Calculated properties

| Crystal | Space group | System | Functional | Remark | Result |
|---|---|---|---|---|---|
| near-interface V_O in a HfO2/SiO2/Si(001) heterostructure | - | 0.1 Å into the amorphous SiO2 from interface 3, the second interface of SiO2 with HfO2, total charge +1, reaction: H in the O vacancy → the vacancy + H on a nearby anion | r²SCAN | one path at one site in one model; only H's modes are counted; not checked against measurements | vibrational zero-point term in the forward activation barrier for ¹H -0.067 eV; ZPE correction to the forward barrier (D) -0.047 eV; ΔZPE‡_rev (H) -0.134 eV; zero-point vibrational energy correction to the reverse activation barrier, deuterium isotope -0.095 eV; change in reaction energy due to zero-point energy, for hydrogen 0.067 eV; ZPE(final state) − ZPE(initial state), D isotope 0.048 eV |
| hydroxylated monoclinic HfO2(-111), with 2.3 terminal OH and 2.3 bridging OH per nm², then modified (OH replaced by Cl: 3.1 per nm²) | - | recoil ejection of Cl from the surface, outward normal impulse on the chlorine atom, bound to the surface via 2 hafnium neighbors and recessed 0.28 Å from the highest atom, 1.31 nm² simulation cell at 0 K | RPBE on r2SCAN geometries | not checked against measurements | single-point removal energy of neutral Cl with no geometry optimization 5.12 eV |
| gas-phase dissociative electron attachment e⁻ + AcOEt → CH3C(O)OCH2⁻ + CH3 | - | parent molecule: ethyl acetate | ωB97M-V//ωB97X-D3(BJ) | not checked against measurements | thermodynamic threshold (T = 0 K) 3.25 eV |
| WF6 on the bare Ta-terminated θ-TaN(0001) surface | - | adsorbed without dissociation, 1.12/nm² | r2SCAN+rVV10 | the surface is metastable, as it has a lower form; at best metastable, as a reacted form is lower in r2SCAN+rVV10 | net Bader charge of the adsorbate -1.53 e; work function change upon adsorption 0.62 eV |
| loss of one I atom from adsorbed AlFI2 to the surface, forming AlFI* and I*, on Al-terminated Al3Ti(110) | - | - | optB88-vdW//rev-vdW-DF2 | the same calculation in rev-vdW-DF2 missed its lab check | activation energy from the adsorbed reactant 0.18 eV; transition-state energy relative to the gas-phase reactant -2.20 eV |
| amorphous In-Ga-Zn oxide (In:Ga:Zn = 1:3:2) | - | Zn atom (bonded to 4 O; 3.88 Å from the defect) at interstitial H (charge -1; as a hydroxyl; nearest metals Zn at 2.5 Å, In at 2.7 Å, Ga at 2.8 Å, In at 2.8 Å and In at 3.0 Å) | HSE06 on r2SCAN geometries | such values missed their lab check; a learned potential made the glass; metals trap two of the electrons, and in HSE06 such forms are almost never as stable as charge +1; includes a lasting rearrangement of the glass | ⁶⁷Zn quadrupole coupling constant (C_Q) 17.5 MHz |
| clean (110) surface of tungsten | - | tetrakis(tert-butoxo)hafnium adsorbed on a full inhibitor layer of 3-hexyne (bound by hexyne → C6H9* + ½ H2; 3.4 per nm²), cell footprint 1.48 nm², gas pressure set to 10 Pa | transition-state theory on optB88-vdW//r2SCAN+rVV10 | not checked against measurements; with estimated vibrations | log10(θ) at adsorption-desorption equilibrium for the intact molecule, 250 °C, reactions ignored -7.0 |
| amorphous form of InGaZnO4 | - | In atom (bonded to 4 O and 1 H; to 4 O without the defect; 2.16 Å from the defect) at an O vacancy holding one H (charge -1; as H on metal; the missing O was bonded to 2 In and 1 Ga; nearest metals In at 1.9 Å, In at 2.5 Å, Ga at 3.1 Å, Ga at 3.7 Å and Ga at 3.8 Å) | r²SCAN | such values missed their lab check, which had only other elements; a learned potential made the glass; it may ionize in a larger cell; metals trap two of the electrons, and in HSE06 such forms are almost never as stable as charge +1 | ¹¹⁵In NMR quadrupolar coupling parameter C_Q 306 MHz; quadrupolar asymmetry 0.67 |
| amorphous hydrogenated silicon carbonitride (a-SiCN:H) containing 21 at.% hydrogen (Si46N32C26H28 model) | - | one Ne atom, min.-energy site, 1 cell, d(center–nearest atom) = 2.6 Å in pristine glass, min. contact d(Ne···H) = 2.61 Å | r2SCAN on r2SCAN+rVV10 geometries | not checked against measurements; the glass is a bond-switching model | incorporation energy relative to the isolated gas species (negative if bound) -0.05 eV |
| anatase-type TiO2 with Hf occupying 1 of the Ti sites in 8 formula units | - | (101) film at +2% biaxial strain, space group P1, the ideal anatase cell's axes | PBEsol on r2SCAN+rVV10 geometries | not checked against measurements | mean Born effective charge Z*_aa of O -3.26 e; average Born effective charge of O along the b axis -3.04 e; average Born effective charge of O along the c axis -2.78 e |
| fluorinated rutile SnO2(110) with 4.7 terminal F/nm² and 4.7 bridging F/nm², plus 1.6 adsorbed HF/nm² | - | removal of one surface atom as SnF4(g), 1.29 nm² surface cell | r2SCAN+rVV10 | not checked against measurements; an upper bound; sensitive to the slab's thickness | E_removal (easiest site found, any ligands from the surface) 4.27 eV |
| amorphous SiO2 with 4.1 OH per nm² | - | reaction O-H* + HfI4 → O-HfI3* + HI at a full inhibitor layer of butylphosphonic acid (bound by BuPO3H2 + OH* → PC4H10O3* + H2O; 3.4 per nm²), 1.45 nm² cell, gas at 10 Pa | transition-state theory on r2SCAN+rVV10 | not checked against measurements; an unconfirmed saddle; one patch of a glass that a learned potential made; the slab has a lower form; with estimated vibrations | log10 of the pre-exponential factor for the reaction from the adsorbed state in s⁻¹ at 250 °C 13.1; base-10 logarithm of the unimolecular rate constant from the adsorbed state in s⁻¹ at 250 °C -13.1 |
| isolated neutral Co–Ge diatomic system | - | lowest electronic state found, relative to the separated-atom limit | scalar-relativistic PBE0 | not checked against measurements | two-body interaction energy at 0.25 Å separation 9003.6 eV; two-body interaction energy at 0.3 Å separation 5866.1 eV; two-body interaction energy at 0.35 Å separation 4007.7 eV; two-body interaction energy at 0.4 Å separation 2695.0 eV; two-body interaction energy at 0.45 Å separation 1864.4 eV; two-body interaction energy at 0.5 Å separation 1332.0 eV |
| platinum silicide (PtSi) | Pnma | random substitution of platinum by silicon, Pt-site fraction 24%, overall site fraction 12.0/100 | PBEsol | the perfect host distorts too; part may come from the host's own distortion; the lattice partly rebuilt itself on relaxing; a cell changed shape, which a film might not allow; not fully relaxed | RMS atomic displacement from lattice sites 0.41 Å; largest principal strain against the perfect crystal at equal volume (in any cell, uncertain by up to 2 points) 6.1 % |
| clean (111) surface of copper | - | reaction MoCl5 → MoCl5* (between the inhibitors) at a full inhibitor layer of butanethiol (bound by BuSH → C4H9S* + ½ H2; 6.1 per nm²), less one molecule per cell,, 1.48 nm² supercell | r2SCAN+rVV10 | not checked against measurements | ΔE_rxn (separated reactants → adsorbed products) -1.97 eV |
| tetragonal (P42/nmc) ZrO2 with Ba on 3.12% of the cation sites and compensating vacancies on 1.56% of the O sites | - | clamped to the polar phase's (001) plane at 0% biaxial strain, in its own lowest orientation, one quasi-random Zr31BaO63 cell | r2SCAN+rVV10 | this method missed its lab check; linear only in small fields | mean static dielectric constant at fixed strain 54.3; strain-clamped static relative permittivity normal to the film, fourfold axis perpendicular to the film normal 66.5; minimum principal value of the static relative permittivity tensor at fixed strain 20.9; intermediate principal static dielectric constant (strain-clamped) 66.4; maximum principal value of the clamped static dielectric tensor (constant strain) 75.7 |
| O_i in a-Ga-Zn-O (Ga:Zn = 1:2) | - | site whose q = 0 relaxed structure is a peroxide, cation distances 1.89 Å (Ga) and 2.03 Å (Zn) for one O, 2.05, 2.23 and 2.24 Å (all Zn) for the other | HSE06 | a learned potential made the glass; not checked against measurements, and a related check on crystals missed; one site in one model | (0/2-) charge transition level above the VBM 1.39 eV |
| a single W adatom on Ru(0001), with a full layer of H in fcc hollows | - | including any reaction with the surface | RPBE | the same calculation in r2SCAN+rVV10 missed its lab check; it reacts with the surface, and a lower structure may well be missing | atomic binding energy to the surface, referenced to the atom in vacuum (positive if bound) 4.79 eV |
| HZO (HfZrO4) | Pc | W dopant on a Hf site, total magnetization (μB): 1 for q = -3, 0 for q = -4 | HSE06 | the host also self-traps holes; such energies were too low in their lab check | vertical emission energy for radiative hole capture at charge state -4 4.19 eV |
| amorphous In-Ga-Zn oxide (In:Ga:Zn = 2:1:1) | - | Zn atom (neighbours O at 1.94, 1.94, 2.00 and 2.00 Å; nearest metal Ga at 3.02 Å), defect-free, quenched sample 1 | r²SCAN | not checked against measurements; a learned potential made the glass | initial-state Zn 1s binding energy relative to the average for zinc in the defect-free film -0.49 eV |
| β-Si3N4(0001) with 6.0 OH and 6.0 NH per nm² | - | bis(cyclopentadienyl)dihydridomolybdenum adsorbed, 1.50 nm² cell | optB88-vdW//r2SCAN+rVV10 | not checked against measurements; the slab has a lower form | molecular ΔE_ads (negative for binding) -0.96 eV |
| GeSi3 | P-4m2 | Er dopant on a Si site, ordered alloy, Wyckoff position 2g with 2 Si and 2 Ge neighbors at an average distance of 2.38 Å | HSE06 | a charge may not be stable; this method missed its lab check; 4f levels left out | (+/0) charge transition level above the VBM 0.26 eV; (+/0) charge transition level below the CBM 0.66 eV; (0/-) charge transition level above the VBM 0.26 eV; (0/-) charge transition level below the CBM 0.66 eV |
| metal-insulator-metal stack (amorphous Ta2O5, TiN(001) electrodes) | - | O atom (bonded to 3 Ta at 1.97 to 2.75 Å and 1 Ti at 2.07 Å; 2.1 Å into the amorphous Ta2O5 from the electrode's outer plane) in a stack | r²SCAN | one small model of the interface | topological (Bader) charge of O in the ground state -1.29 e; increase in electron population on the core-hole atom from states within about 1 eV of the Fermi energy -0.01 |
| N-doped tetragonal (P42/nmc) ZrO2 with N on 3.12% of anion sites and charge-compensating O vacancies on 1.56% of O sites | - | epitaxially matched to polar-phase (001) at 0% in-plane biaxial strain, oriented to minimize its own energy, Zr32O61N2 cell | LDA | not checked against measurements | ε_∞ (mean) 5.66 |